Simulation summary

trigonal zirconium niobium carbide (ZrNb<sub>2</sub>C<sub>3</sub>) (#164), rich: C by r2SCAN => γ (most stable face and termination, C-rich limit) 1.59 J m-2, work function of the most stable termination of the lowest-energy surface in the C-rich limit 3.46 eV
hexagonal hafnium cadmium carbide (Hf<sub>3</sub>CdC<sub>2</sub>) (#194) by r2SCAN => γ (most stable face and termination, C-rich limit) 0.94 J m-2, work function of the most stable termination of the lowest-energy surface in the C-rich limit 4.31 eV
tetragonal scandium niobium carbide (ScNb<sub>4</sub>C<sub>4</sub>) (#87) by r2SCAN => γ (most stable face and termination, C-rich limit) 1.98 J m-2, work function of the most stable termination of the lowest-energy surface in the C-rich limit 3.62 eV
orthorhombic hafnium tantalum carbide (HfTa<sub>2</sub>C<sub>3</sub>) (#71) by r2SCAN => γ (most stable face and termination, C-rich limit) 1.79 J m-2, work function of the most stable termination of the lowest-energy surface in the C-rich limit 3.34 eV
rock-salt TaC (Fm-3m), rich: C by LDA => γ (most stable face and termination, C-rich limit) 1.90 J m-2, work function of the most stable termination of the lowest-energy surface in the C-rich limit 3.95 eV
Ti2TaC3 (Pnma) by r2SCAN => γ (most stable face and termination, C-rich limit) 1.69 J m-2, work function of the most stable termination of the lowest-energy surface in the C-rich limit 3.86 eV